Relaxed structures from a DFT study of In on Ga's site at the perfect basal screw dislocation in GaN (P63mc)

They can include metastable forms and reference structures, such as a clean host or a free molecule. Learned potentials proposed many of the starting structures, and made any amorphous part.

The defect in the dipole's cell (Ga287InN288, charge +2), relaxed in r2SCAN:
576
Lattice="16.6421 -15.5336 1.5917 16.5744 15.5336 -1.592 0 0 12.7345" pbc="T T T"
N 23.268 7.445 -0.681
Ga 10.365 8.083 -0.633
N 12.205 7.448 -0.481
Ga 21.431 8.092 -0.515
N 21.436 10.045 -0.494
Ga 12.216 10.656 -0.492
N 21.429 4.874 -0.408
Ga 12.219 5.498 -0.422
N 17.738 7.456 -0.41
Ga 15.899 8.089 -0.403
N 15.901 10.038 -0.404
Ga 17.74 10.678 -0.398
Ga 21.4 2.924 -0.253
N 15.905 4.862 -0.319
Ga 17.741 5.507 -0.328
N 17.736 12.629 -0.321
Ga 15.899 13.263 -0.297
N 12.204 2.261 -0.187
Ga 15.894 2.914 -0.15
N 17.724 2.272 -0.142
N 15.922 -0.319 0.132
Ga 17.75 0.325 0.102
N 21.416 -0.328 0.172
Ga 12.238 0.316 0.181
Ga 23.222 0.333 0.233
N 3.863 2.274 0.21
Ga 29.744 2.911 0.212
N 17.766 -2.905 0.316
Ga 15.928 -2.27 0.297
N 12.245 -2.915 0.392
Ga 21.451 -2.279 0.398
N 10.428 -0.322 0.379
N 25.998 2.232 0.396
Ga 10.412 -2.27 0.538
Ga 23.302 -4.867 0.636
N 23.283 -2.92 0.591
Ga 7.605 2.902 0.555
N 7.614 4.851 0.608
Ga 26.046 5.501 0.64
N 10.405 -5.495 0.66
N 27.011 -5.497 0.934
Ga 6.699 -4.847 0.941
N 9.431 7.441 0.944
Ga 24.199 8.091 0.889
N 6.691 -2.891 0.968
Ga 27.029 -2.304 1.026
Ga 24.208 2.902 1.035
N 24.219 4.853 0.988
Ga 9.442 5.489 0.96
N 27.08 -0.382 1.097
N 20.501 7.46 1.091
Ga 13.137 8.08 1.119
N 13.141 10.028 1.106
Ga 20.505 10.679 1.113
N 28.864 -2.934 1.201
Ga 4.854 -2.272 1.177
N 9.392 2.245 1.239
N 13.146 4.858 1.193
Ga 20.501 5.512 1.185
N 14.976 7.449 1.188
Ga 18.662 8.094 1.175
N 18.664 10.044 1.185
Ga 14.978 10.672 1.189
Ga 6.643 0.349 1.32
N 18.664 4.869 1.27
Ga 14.983 5.5 1.26
N 14.977 12.623 1.279
Ga 18.66 13.266 1.279
N 4.839 -0.319 1.394
Ga 28.856 0.309 1.399
N 20.471 2.271 1.381
Ga 13.137 2.912 1.395
Ga 18.647 2.92 1.428
N 32.54 -0.32 1.462
Ga 1.151 0.327 1.485
N 14.968 2.269 1.457
N 15.002 -13.265 1.735
N 18.673 -0.319 1.72
Ga 14.998 0.32 1.708
Ga 20.493 0.333 1.723
Ga 18.681 -12.613 1.757
N 13.173 -0.322 1.787
N 28.803 2.257 1.796
Ga 4.794 2.925 1.841
N 18.698 -10.663 1.916
Ga 15.016 -10.031 1.929
N 15.007 -2.908 1.905
Ga 18.687 -2.27 1.9
N 24.146 -0.355 1.924
N 13.181 -10.676 2.001
Ga 20.534 -10.024 1.999
N 15.008 -8.081 1.998
Ga 18.694 -7.441 2.009
N 18.696 -5.491 1.997
Ga 15.009 -4.859 1.996
N 20.526 -2.906 1.996
Ga 13.17 -2.273 1.957
Ga 9.441 0.316 1.963
N 6.592 2.243 2.023
Ga 26.992 2.951 1.974
N 20.534 -8.076 2.092
Ga 13.169 -7.444 2.068
N 13.171 -5.495 2.08
Ga 20.536 -4.86 2.064
N 9.463 -8.083 2.243
N 9.463 -2.903 2.17
Ga 24.212 -2.283 2.192
N 27 4.881 2.192
Ga 6.663 5.488 2.189
Ga 24.236 -7.449 2.294
N 24.242 -5.491 2.258
Ga 9.471 -4.856 2.265
N 7.634 -5.488 2.511
Ga 26.078 -4.848 2.513
Ga 7.638 -2.257 2.549
N 23.268 7.45 2.501
Ga 10.365 8.084 2.548
N 26.065 -2.881 2.603
N 10.388 4.848 2.591
Ga 23.269 5.498 2.589
N 12.205 7.448 2.703
Ga 21.431 8.094 2.668
N 21.435 10.046 2.689
Ga 12.216 10.66 2.692
N 3.923 -2.902 2.768
Ga 29.781 -2.277 2.82
N 7.686 -0.311 2.761
In 26.013 0.328 2.829
N 23.209 2.249 2.763
Ga 10.378 2.906 2.828
N 21.429 4.875 2.775
Ga 12.219 5.498 2.762
N 17.739 7.456 2.773
Ga 15.9 8.089 2.781
N 15.901 10.039 2.779
Ga 17.74 10.678 2.786
Ga 21.402 2.928 2.933
N 15.905 4.862 2.865
Ga 17.741 5.507 2.856
N 17.737 12.63 2.862
Ga 15.899 13.264 2.887
N 29.78 -0.323 2.992
Ga 3.902 0.338 3.033
N 12.203 2.261 2.996
N 17.725 2.273 3.042
Ga 15.894 2.914 3.034
N 2.079 -0.317 3.051
Ga 31.61 0.32 3.069
N 17.759 -13.26 3.327
Ga 15.928 -12.619 3.34
N 15.923 -0.318 3.317
Ga 17.752 0.326 3.29
N 21.407 -0.325 3.375
Ga 12.238 0.316 3.364
Ga 23.194 0.354 3.411
N 3.862 2.274 3.393
Ga 29.745 2.915 3.396
N 15.938 -10.669 3.508
Ga 17.774 -10.026 3.513
N 17.767 -2.904 3.501
Ga 15.928 -2.269 3.481
N 21.464 -10.659 3.592
Ga 12.259 -10.021 3.614
N 17.771 -8.077 3.594
Ga 15.932 -7.443 3.589
N 15.933 -5.492 3.59
Ga 17.772 -4.856 3.58
N 12.245 -2.915 3.575
Ga 21.45 -2.276 3.59
N 10.427 -0.322 3.562
N 26.007 2.382 3.608
N 12.243 -8.074 3.669
Ga 21.464 -7.445 3.697
N 21.467 -5.492 3.673
Ga 12.243 -4.865 3.678
Ga 10.412 -2.27 3.721
Ga 7.605 2.902 3.738
Ga 10.398 -7.448 3.823
N 10.404 -5.495 3.844
Ga 23.304 -4.854 3.83
N 23.29 -2.898 3.796
N 7.613 4.851 3.791
Ga 26.049 5.495 3.833
N 23.303 -8.091 3.864
N 27.012 -5.496 4.114
Ga 6.699 -4.847 4.125
Ga 9.442 5.489 4.143
N 9.431 7.442 4.126
Ga 24.201 8.089 4.074
N 6.691 -2.891 4.151
Ga 24.205 2.933 4.24
N 24.211 4.878 4.177
Ga 27.04 -2.28 4.264
N 20.502 7.461 4.275
Ga 13.136 8.083 4.303
N 13.14 10.031 4.29
Ga 20.505 10.68 4.297
N 28.866 -2.927 4.389
Ga 4.854 -2.272 4.36
N 9.392 2.245 4.423
N 13.147 4.857 4.376
Ga 14.983 5.501 4.444
Ga 20.502 5.514 4.37
N 14.976 7.45 4.372
Ga 18.662 8.094 4.359
N 18.665 10.044 4.368
Ga 14.979 10.671 4.373
N 27.115 -0.351 4.533
Ga 6.643 0.349 4.503
N 18.665 4.871 4.454
N 14.981 12.621 4.464
Ga 18.66 13.266 4.462
N 4.838 -0.319 4.577
N 32.539 -0.318 4.644
Ga 28.891 0.322 4.633
N 14.968 2.269 4.64
N 20.472 2.276 4.566
Ga 13.137 2.911 4.578
Ga 18.647 2.922 4.613
Ga 1.151 0.327 4.667
N 15.001 -13.264 4.917
Ga 18.681 -12.613 4.94
N 18.675 -0.317 4.909
Ga 14.998 0.321 4.892
Ga 20.494 0.341 4.924
N 13.173 -0.322 4.971
N 28.824 2.27 4.987
Ga 4.793 2.925 5.024
N 18.699 -10.663 5.099
Ga 15.016 -10.03 5.113
N 15.007 -2.908 5.089
Ga 13.17 -2.273 5.141
Ga 18.688 -2.268 5.086
Ga 9.44 0.316 5.146
N 13.179 -10.671 5.183
Ga 20.535 -10.022 5.182
N 15.009 -8.079 5.182
Ga 18.694 -7.44 5.192
N 18.697 -5.49 5.181
Ga 15.01 -4.859 5.18
Ga 20.536 -4.857 5.25
N 20.525 -2.904 5.184
N 24.316 -0.306 5.156
N 6.592 2.243 5.206
Ga 27.003 2.939 5.184
N 20.535 -8.074 5.275
Ga 13.17 -7.442 5.254
N 13.172 -5.493 5.265
N 9.465 -8.085 5.43
N 24.241 -5.497 5.442
Ga 9.471 -4.856 5.449
N 9.463 -2.903 5.354
Ga 24.25 -2.255 5.391
N 27 4.876 5.394
Ga 6.663 5.487 5.372
Ga 24.234 -7.452 5.477
N 7.634 -5.489 5.696
Ga 26.078 -4.864 5.697
Ga 7.638 -2.257 5.733
N 23.268 7.454 5.689
Ga 10.366 8.079 5.733
N 26.067 -2.915 5.795
N 10.388 4.848 5.774
Ga 23.268 5.504 5.779
N 7.686 -0.31 5.944
N 23.205 2.251 5.939
Ga 12.22 5.497 5.945
N 12.206 7.447 5.887
Ga 21.43 8.096 5.853
N 21.435 10.047 5.873
Ga 12.212 10.664 5.875
N 3.923 -2.901 5.951
Ga 29.789 -2.274 6.01
Ga 26.072 0.325 6.048
Ga 10.378 2.906 6.011
N 15.905 4.863 6.049
N 21.43 4.878 5.961
Ga 17.741 5.508 6.04
N 17.739 7.456 5.957
Ga 15.9 8.089 5.964
N 15.902 10.039 5.963
Ga 17.741 10.678 5.969
N 17.739 12.629 6.047
Ga 21.404 2.929 6.119
Ga 15.902 13.263 6.072
N 2.079 -0.316 6.234
N 29.815 -0.326 6.202
Ga 3.902 0.337 6.216
N 12.203 2.26 6.179
N 17.724 2.273 6.226
Ga 15.894 2.915 6.217
Ga 31.629 0.323 6.264
N 17.76 -13.26 6.51
Ga 15.929 -12.618 6.523
N 15.923 -0.318 6.501
Ga 12.237 0.315 6.548
Ga 17.751 0.327 6.475
N 21.451 -0.319 6.55
Ga 23.259 0.352 6.601
N 3.862 2.273 6.577
Ga 29.756 2.917 6.585
N 15.939 -10.669 6.691
Ga 17.775 -10.026 6.697
N 17.766 -2.904 6.685
Ga 15.928 -2.27 6.665
N 10.427 -0.322 6.746
N 21.464 -10.659 6.775
Ga 12.258 -10.024 6.803
N 17.772 -8.076 6.778
Ga 15.932 -7.443 6.773
N 15.933 -5.492 6.773
Ga 17.772 -4.856 6.764
N 12.244 -2.915 6.759
Ga 21.461 -2.272 6.771
N 26.008 2.248 6.758
N 12.243 -8.076 6.853
Ga 21.465 -7.444 6.88
N 21.47 -5.491 6.856
Ga 12.243 -4.865 6.863
Ga 10.411 -2.27 6.905
Ga 7.605 2.901 6.921
N 23.302 -8.093 7.048
Ga 10.399 -7.447 7.007
N 10.404 -5.494 7.028
Ga 23.308 -4.849 7.01
N 23.299 -2.892 6.974
N 7.613 4.85 6.974
Ga 26.05 5.501 7.019
N 27.014 -5.503 7.299
Ga 6.7 -4.847 7.309
N 6.691 -2.891 7.335
Ga 9.442 5.487 7.326
N 9.43 7.439 7.31
Ga 24.201 8.092 7.26
Ga 27.025 -2.272 7.425
Ga 24.215 2.907 7.414
N 24.221 4.857 7.357
Ga 4.854 -2.272 7.544
N 20.501 7.462 7.459
Ga 13.136 8.083 7.486
Ga 18.662 8.094 7.543
N 13.139 10.032 7.472
Ga 20.505 10.679 7.482
N 28.856 -2.921 7.57
N 27.052 -0.329 7.614
N 9.392 2.245 7.606
N 13.147 4.856 7.56
N 18.664 4.87 7.637
Ga 14.983 5.501 7.627
Ga 20.5 5.514 7.554
N 14.975 7.451 7.555
N 18.665 10.044 7.553
Ga 14.978 10.672 7.556
N 14.978 12.622 7.646
Ga 18.662 13.265 7.647
Ga 6.643 0.348 7.686
N 20.471 2.273 7.746
N 4.839 -0.319 7.76
N 32.549 -0.321 7.836
Ga 28.861 0.316 7.797
N 14.967 2.269 7.823
Ga 13.136 2.911 7.761
Ga 18.647 2.921 7.795
Ga 1.157 0.327 7.854
N 15.012 -13.263 8.105
Ga 18.681 -12.613 8.123
N 18.686 -0.317 8.087
Ga 14.996 0.321 8.075
Ga 20.511 0.337 8.097
N 13.172 -0.322 8.154
N 28.817 2.262 8.164
Ga 4.794 2.924 8.207
N 18.698 -10.663 8.282
Ga 15.019 -10.029 8.298
N 15.006 -2.909 8.272
Ga 13.169 -2.274 8.325
Ga 18.691 -2.268 8.267
Ga 9.44 0.316 8.33
Ga 26.99 2.909 8.348
N 13.184 -10.671 8.37
Ga 20.535 -10.023 8.365
N 15.01 -8.079 8.366
Ga 13.17 -7.445 8.439
Ga 18.695 -7.441 8.375
N 13.171 -5.496 8.449
N 18.698 -5.49 8.364
Ga 15.009 -4.86 8.364
Ga 20.537 -4.857 8.432
N 20.529 -2.904 8.363
N 24.299 -0.311 8.355
N 6.592 2.242 8.39
N 20.535 -8.075 8.458
N 9.463 -2.902 8.537
N 9.464 -8.083 8.616
N 24.242 -5.497 8.623
Ga 9.471 -4.855 8.633
Ga 24.247 -2.258 8.577
N 26.996 4.851 8.568
Ga 6.662 5.485 8.555
Ga 24.235 -7.452 8.66
N 7.634 -5.487 8.88
Ga 26.079 -4.863 8.877
Ga 7.638 -2.257 8.917
N 23.269 7.446 8.871
Ga 10.366 8.077 8.915
N 26.068 -2.912 8.968
N 10.388 4.847 8.958
Ga 23.271 5.493 8.958
Ga 21.431 8.093 9.036
N 3.924 -2.902 9.136
N 7.686 -0.311 9.128
N 23.201 2.243 9.119
N 21.43 4.875 9.143
Ga 12.22 5.496 9.128
N 12.207 7.445 9.069
N 17.738 7.456 9.141
Ga 15.899 8.089 9.148
N 15.901 10.038 9.146
N 21.436 10.045 9.057
Ga 12.211 10.662 9.059
Ga 29.784 -2.276 9.19
Ga 26.05 0.316 9.185
Ga 10.378 2.906 9.195
N 15.904 4.862 9.232
Ga 17.741 5.507 9.223
Ga 17.741 10.678 9.153
N 17.738 12.629 9.23
Ga 21.402 2.926 9.3
Ga 15.901 13.263 9.254
N 2.084 -0.317 9.42
N 29.795 -0.327 9.369
Ga 3.905 0.338 9.401
Ga 31.617 0.32 9.441
N 12.203 2.26 9.363
N 17.723 2.272 9.408
Ga 15.893 2.914 9.4
N 17.763 -13.26 9.695
Ga 15.933 -12.617 9.711
N 15.924 -0.319 9.682
N 21.444 -0.322 9.735
Ga 12.237 0.316 9.732
Ga 17.752 0.326 9.653
Ga 15.928 -2.27 9.848
Ga 23.25 0.347 9.796
N 3.864 2.274 9.761
Ga 29.747 2.911 9.766
N 15.94 -10.669 9.876
Ga 17.776 -10.026 9.881
Ga 17.772 -4.857 9.947
N 12.245 -2.916 9.943
N 17.766 -2.905 9.866
N 10.427 -0.322 9.93
N 25.999 2.241 9.933
N 21.464 -10.66 9.958
Ga 12.254 -10.033 9.985
N 12.24 -8.083 10.037
N 17.772 -8.077 9.961
Ga 15.932 -7.443 9.957
N 15.933 -5.493 9.957
N 21.468 -5.494 10.039
Ga 12.243 -4.865 10.047
Ga 21.458 -2.275 9.954
Ga 21.464 -7.446 10.063
Ga 10.412 -2.27 10.089
Ga 7.605 2.902 10.106
N 23.302 -8.095 10.23
Ga 10.399 -7.447 10.192
N 10.404 -5.495 10.212
Ga 23.306 -4.855 10.192
N 23.295 -2.899 10.155
N 7.613 4.851 10.158
Ga 26.049 5.49 10.197
Ga 24.201 8.087 10.441
N 27.014 -5.506 10.48
Ga 6.7 -4.847 10.493
N 6.691 -2.891 10.519
N 24.219 4.851 10.54
Ga 9.443 5.487 10.511
N 9.432 7.44 10.495
Ga 27.021 -2.279 10.597
Ga 24.209 2.902 10.592
N 20.501 7.46 10.642
Ga 4.854 -2.272 10.728
N 27.043 -0.334 10.746
N 13.146 4.857 10.744
Ga 20.501 5.512 10.736
N 14.976 7.45 10.739
Ga 13.136 8.081 10.669
Ga 18.662 8.094 10.726
N 13.14 10.029 10.654
N 18.665 10.044 10.736
Ga 14.978 10.67 10.739
Ga 20.505 10.678 10.665
N 28.854 -2.923 10.753
N 9.392 2.245 10.79
N 18.664 4.87 10.82
Ga 14.983 5.501 10.811
N 14.979 12.62 10.828
Ga 18.66 13.265 10.83
N 4.84 -0.32 10.945
Ga 6.644 0.349 10.871
N 20.467 2.272 10.928
Ga 13.137 2.911 10.945
N 32.546 -0.32 11.012
Ga 1.155 0.327 11.035
Ga 28.851 0.31 10.97
N 14.968 2.268 11.007
Ga 18.645 2.92 10.978
N 15.005 -13.265 11.287
Ga 18.682 -12.613 11.308
N 13.173 -0.322 11.337
N 18.675 -0.319 11.267
Ga 14.998 0.32 11.257
Ga 20.497 0.334 11.275
N 28.809 2.256 11.347
Ga 18.687 -2.27 11.449
Ga 4.794 2.925 11.392
N 18.699 -10.663 11.467
Ga 15.016 -10.031 11.481
Ga 20.535 -10.024 11.549
N 15.009 -8.081 11.549
N 18.695 -5.492 11.547
Ga 15.009 -4.86 11.547
N 15.007 -2.909 11.456
N 20.523 -2.909 11.543
Ga 13.17 -2.273 11.508
N 24.287 -0.318 11.532
Ga 9.441 0.316 11.514
Ga 26.983 2.902 11.529
N 13.181 -10.676 11.554
N 20.534 -8.076 11.641
Ga 13.168 -7.448 11.621
Ga 18.694 -7.442 11.559
N 13.171 -5.498 11.632
Ga 20.535 -4.861 11.614
N 6.593 2.243 11.575
N 9.463 -2.903 11.721
Ga 6.663 5.487 11.741
N 9.465 -8.091 11.797
Ga 24.234 -7.458 11.842
N 24.24 -5.506 11.804
Ga 9.471 -4.855 11.816
Ga 24.242 -2.268 11.756
N 26.993 4.846 11.75
N 7.634 -5.491 12.063
Ga 26.076 -4.871 12.056
N 26.062 -2.924 12.139
Ga 7.639 -2.256 12.101
N 10.388 4.848 12.142
Ga 23.27 5.491 12.14
N 3.923 -2.902 12.319
N 7.687 -0.31 12.312
Ga 26.046 0.3 12.326
N 23.197 2.238 12.301
Ga 29.785 -2.279 12.371
Ga 10.378 2.906 12.379
N 29.803 -0.328 12.536
N 2.08 -0.317 12.603
Ga 3.903 0.338 12.585
Ga 31.62 0.32 12.619
N 17.76 -13.26 12.878
Ga 15.929 -12.618 12.892
N 15.939 -10.67 13.059
N 21.464 -10.659 13.143
Ga 17.775 -10.027 13.065
N 17.772 -8.077 13.145
Ga 15.932 -7.444 13.14
N 15.933 -5.493 13.14
Ga 17.772 -4.857 13.131
Ga 12.251 -10.035 13.168
N 12.239 -8.084 13.221
Ga 21.462 -7.449 13.248
N 21.463 -5.499 13.223
Ga 12.244 -4.865 13.229
N 23.303 -8.092 13.417
Ga 10.399 -7.447 13.373
